First-principles data

monoclinic As$_{2}$SeS$_{2}$ (space group P2$_{1}$/c) by r2SCAN with spin–orbit coupling (remark: The undoped crystal's own electrons and holes change the coefficient by 10 μV/K or more up to 10¹⁸ per cm³ at 900 K, and the second set's often at heavier doping and lower temperature too. Those values hang on the gap, and on giving electrons and holes the same relaxation time. r2SCAN usually makes a gap too narrow. HSE06 gives these bands a gap of 1.80 eV) => σ/τ (undoped, 600 K) 2.8e-05 ×10¹⁸ per Ω m s, σ/τ (undoped, 900 K) 0.0031 ×10¹⁸ per Ω m s
triclinic GaAg$_{9}$S$_{6}$ (space group P1) by r2SCAN with spin–orbit coupling (remark: The undoped crystal's own electrons and holes change the coefficient by 10 μV/K or more up to 10¹⁹ per cm³ at 600 K and up to 10²⁰ at 900 K, and the second set's often at heavier doping and lower temperature too. Those values, of which some even have their sign reversed, hang on the gap, and on giving electrons and holes the same relaxation time. r2SCAN usually makes a gap too narrow. HSE06 gives these bands a gap of 0.89 eV) => σ/τ (undoped, 300 K) 0.0018 ×10¹⁸ per Ω m s, σ/τ (undoped, 600 K) 0.17 ×10¹⁸ per Ω m s, σ/τ (undoped, 900 K) 0.93 ×10¹⁸ per Ω m s
Ca2ZnN2 (space group I4/mmm) by HSE06 with spin–orbit coupling => ratio of a-axis electrical conductivity to relaxation time at 900 K without doping 0.00098 ×10¹⁸ per Ω m s, σ$_{c}$/τ (undoped, 900 K) 7.9e-05 ×10¹⁸ per Ω m s
Y4N2Te2Se (space group C2/m) by HSE06 with spin–orbit coupling => σ/τ (undoped, 600 K) 0.00036 ×10¹⁸ per Ω m s, σ/τ (undoped, 900 K) 0.019 ×10¹⁸ per Ω m s